Simulation summary

HfO2 (Pca21), Mg on Hf's site next to Ti on Hf's site by DFT-HSE06 (remark: Mg_Hf–Ti_Hf(-4) may not be converged; shallow levels aren't counted) → minimum stable defect charge q -4 e
zinc-blende SiGe (F-43m), P on Si's site next to a vacancy of Ge, an ordered alloy by DFT-HSE06 (remark: P_Si–v_Ge(-2) can rearrange into a lower defect; shallow levels aren't counted) → minimum stable defect charge q -2 e